DFT results

[r2SCAN] a-BTbO3/GaAs interface (remark: a learned potential made the glass; this method failed its lab check): density of the insulating layer = 5.478 g cm⁻³, gate dielectric optical permittivity ε_opt = 3.028
[r2SCAN] a-MgSiO3/GaN interface (remark: a learned potential made the glass): density of the insulating layer = 2.592 g cm⁻³, gate dielectric optical permittivity ε_opt = 2.401
[r2SCAN] a-La0.8Ti0.2O1.37N0.15/4H-SiC interface (remark: a learned potential made the glass): density of the insulating layer = 5.546 g cm⁻³, gate dielectric optical permittivity ε_opt = 4.356
[r2SCAN] a-Sm0.8Si0.2O1.37N0.15/Ge interface (remark: a learned potential made the glass; this method failed its lab check): density of the insulating layer = 6.426 g cm⁻³, gate dielectric optical permittivity ε_opt = 3.899
[r2SCAN] a-Ta0.9Er0.1O2.4/GaN interface (remark: a learned potential made the glass): density of the insulating layer = 7.210 g cm⁻³, gate dielectric optical permittivity ε_opt = 3.895
[r2SCAN] a-HfTiO4/InAlAs2 interface (remark: a learned potential made the glass; this method failed its lab check): density of the insulating layer = 6.182 g cm⁻³, gate dielectric optical permittivity ε_opt = 4.397
[r2SCAN] amorphous Ta0.7Y0.3O1.6N0.4 on GaN (remark: a learned potential made the glass): density of the insulating layer = 7.121 g cm⁻³, gate dielectric optical permittivity ε_opt = 4.600
[r2SCAN] a-Ga0.9Sc0.1O1.5/GaN interface (remark: a learned potential made the glass): density of the insulating layer = 4.796 g cm⁻³, gate dielectric optical permittivity ε_opt = 3.409